GaAl4Sb5 (Cmc21) / r2SCAN+rVV10 / density 4.50 g/cm³ / energy above competing phases 10 meV/atom / cohesive energy 3.42 eV/atom
AcMo<sub>2</sub>N<sub>9</sub>W<sub>4</sub> (No. 8) / r²SCAN / density 10.51 g/cm³ / energy above competing phases 93 meV/atom / cohesive energy 6.31 eV/atom / states at Fermi level 0.05 per eV per atom
Ag<sub>2</sub>In<sub>2</sub>SeTe<sub>3</sub> (No. 5) / r2SCAN+rVV10 / density 5.90 g/cm³ / energy above competing phases 6 meV/atom / cohesive energy 3.09 eV/atom
CuMn2GaO6 (C2/c) / r2SCAN+U / density 5.04 g/cm³ / energy above competing phases 59 meV/atom